Compound & Space group & Functional & Result \\
\hline
SrNpHfO6 & P-31c & r2SCAN+U & sizes of spin moments (with spin-orbit coupling, Np) 0.97 μB; net spin moment (with spin-orbit coupling) 0.94 μB per formula unit \\
FePt9Ga2 & P4/mmm & r²SCAN & sizes of spin moments (with spin-orbit coupling, Fe) 3.62 μB \\